Computed values

[r²SCAN+U] manganese(II) metavanadate [I4/mmm]: ρ_calc = 1.64 g/cm³, signed distance to the hull of all other phases (positive above) = 65 meV/atom
[r2SCAN] CaCu2S2 [Pnnm]: ρ_calc = 4.25 g/cm³, signed distance to the hull of all other phases (positive above) = 50 meV/atom, atomization energy per atom = 4.22 eV per atom
[r²SCAN+rVV10] Hf4As3Te2 [R3m]: ρ_calc = 9.57 g/cm³, signed distance to the hull of all other phases (positive above) = 7 meV/atom, atomization energy per atom = 5.65 eV per atom, DOS(EF) = 0.34 per eV per atom
[PBE] KInPo₂ [I4/mcm]: ρ_calc = 6.16 g/cm³, atomization energy per atom = 2.54 eV per atom
[r²SCAN+rVV10] Ta₂CBr₂ [R-3m]: ρ_calc = 10.21 g/cm³, signed distance to the hull of all other phases (positive above) = 246 meV/atom, atomization energy per atom = 6.12 eV per atom, DOS(EF) = 0.48 per eV per atom
[r²SCAN+rVV10] U3O7(OH)4 [P1]: ρ_calc = 6.56 g/cm³, signed distance to the hull of all other phases (positive above) = 62 meV/atom, atomization energy per atom = 5.72 eV per atom
[r2SCAN] lithium vanadium telluride LiVTe₂ [C2/m]: ρ_calc = 5.54 g/cm³, signed distance to the hull of all other phases (positive above) = 23 meV/atom, atomization energy per atom = 3.48 eV per atom, DOS(EF) = 0.31 per eV per atom
[r²SCAN+D4] Si₂NH₇ [P2₁]: ρ_calc = 1.10 g/cm³, signed distance to the hull of all other phases (positive above) = 68 meV/atom
[PBE] calcium arsenide Ca₂As [Pnma]: ρ_calc = 3.15 g/cm³, signed distance to the hull of all other phases (positive above) = 123 meV/atom, atomization energy per atom = 3.13 eV per atom, DOS(EF) = 0.34 per eV per atom
[r²SCAN+rVV10] RbY₂SbSe₅ [Pm]: ρ_calc = 4.74 g/cm³, signed distance to the hull of all other phases (positive above) = 27 meV/atom, atomization energy per atom = 4.44 eV per atom
[PBE] titanium tantalum boride TiTaB₄ [P6/mmm]: ρ_calc = 8.48 g/cm³, signed distance to the hull of all other phases (positive above) = -32 meV/atom, atomization energy per atom = 7.29 eV per atom, DOS(EF) = 0.24 per eV per atom
[PBE] SrZnSn intermetallic [P6₃/mmc]: ρ_calc = 5.24 g/cm³, signed distance to the hull of all other phases (positive above) = -39 meV/atom, atomization energy per atom = 2.49 eV per atom, DOS(EF) = 0.16 per eV per atom
[r2SCAN] CaNi2Si3 [I-4m2]: ρ_calc = 4.37 g/cm³, atomization energy per atom = 4.73 eV per atom, DOS(EF) = 0.35 per eV per atom
[r²SCAN+rVV10] niobium(III) iodide [Pmmn]: ρ_calc = 5.46 g/cm³, signed distance to the hull of all other phases (positive above) = 22 meV/atom, atomization energy per atom = 3.39 eV per atom, DOS(EF) = 0.00 per eV per atom
[r²SCAN+U] calcium manganese fluoride CaMn₂F₆ [P-3m1]: ρ_calc = 4.01 g/cm³, signed distance to the hull of all other phases (positive above) = 27 meV/atom
[r2SCAN] lithium uranium nitride Li₇U₂N₆ [Cmmm]: ρ_calc = 4.91 g/cm³, signed distance to the hull of all other phases (positive above) = 64 meV/atom, atomization energy per atom = 4.40 eV per atom, DOS(EF) = 0.26 per eV per atom
[r2SCAN] Pd₂AgGa intermetallic [P4/mmm]: ρ_calc = 10.66 g/cm³, atomization energy per atom = 3.93 eV per atom, DOS(EF) = 0.284 per eV per atom
[r²SCAN+D3] Na₂(OH)₂·H₂O [Amm2]: ρ_calc = 2.08 g/cm³, signed distance to the hull of all other phases (positive above) = 51 meV/atom
[r2SCAN] tungsten chromium rhenium boride W₂CrReB₄ [Pmm2]: ρ_calc = 13.63 g/cm³, signed distance to the hull of all other phases (positive above) = 51 meV/atom, atomization energy per atom = 6.82 eV per atom, DOS(EF) = 0.41 per eV per atom
[r²SCAN+rVV10] Ta₂BSe₂ [P-3m1]: ρ_calc = 9.84 g/cm³, signed distance to the hull of all other phases (positive above) = 15 meV/atom, atomization energy per atom = 6.59 eV per atom, DOS(EF) = 0.30 per eV per atom
[r²SCAN+U] actinium iron aluminum oxide Ac₂FeAlO₆ [Cmmm]: ρ_calc = 8.70 g/cm³, signed distance to the hull of all other phases (positive above) = 10 meV/atom
[PBE] HgF2 [P63/mmc]: ρ_calc = 9.59 g/cm³, signed distance to the hull of all other phases (positive above) = 160 meV/atom, atomization energy per atom = 2.08 eV per atom [measured: HgF2 (Fm-3m): cohesive energy 2.25 eV per atom (heats of formation)]
[r²SCAN+rVV10] potassium tantalum tungsten nitride KTaWN₄ [I-4]: ρ_calc = 5.42 g/cm³, signed distance to the hull of all other phases (positive above) = 74 meV/atom, atomization energy per atom = 6.07 eV per atom
[r2SCAN] Gd₂ZrPt₂ intermetallic [R-3]: ρ_calc = 11.30 g/cm³, signed distance to the hull of all other phases (positive above) = 45 meV/atom, atomization energy per atom = 6.03 eV per atom, DOS(EF) = 0.89 per eV per atom
[r2SCAN] ordered Ba₀.₅Sr₀.₅ThO₃ [R3]: ρ_calc = 7.27 g/cm³, signed distance to the hull of all other phases (positive above) = 58 meV/atom, atomization energy per atom = 6.89 eV per atom
[r2SCAN] Li₂Mn₃O(BO₃)₂ [Cc]: ρ_calc = 3.56 g/cm³, signed distance to the hull of all other phases (positive above) = 38 meV/atom
[rev-vdW-DF2] Tl₃SbO₃ [P31m]: ρ_calc = 7.24 g/cm³, signed distance to the hull of all other phases (positive above) = 114 meV/atom
[r2SCAN] europium ruthenium silicide EuRu₂Si₂ [I4/mmm]: ρ_calc = 7.84 g/cm³, signed distance to the hull of all other phases (positive above) = -118 meV/atom, atomization energy per atom = 5.64 eV per atom, DOS(EF) = 0.66 per eV per atom
[r2SCAN] MgFe2Cr3O8 [R-3m]: ρ_calc = 4.84 g/cm³, signed distance to the hull of all other phases (positive above) = 10 meV/atom, atomization energy per atom = 5.41 eV per atom, DOS(EF) = 0.61 per eV per atom
[r2SCAN] yttrium silver telluride YAgTe₂ [R-3m]: ρ_calc = 6.40 g/cm³, atomization energy per atom = 3.92 eV per atom [measured: YAgTe2 (trigonal, CuScS2 type, P3m1): density 6.6 g/cm³ (X-ray)]
[r2SCAN] MgVO2 [R-3m]: ρ_calc = 4.67 g/cm³, signed distance to the hull of all other phases (positive above) = 12 meV/atom, atomization energy per atom = 5.62 eV per atom
[r2SCAN] Li₂Tl(CN)₃ [Cm]: ρ_calc = 3.10 g/cm³, signed distance to the hull of all other phases (positive above) = 374 meV/atom, atomization energy per atom = 4.77 eV per atom